Calculated properties

Calculations on kermesite (Sb2OS2) with r2SCAN+D4 yield an E_f of -0.69 eV/atom.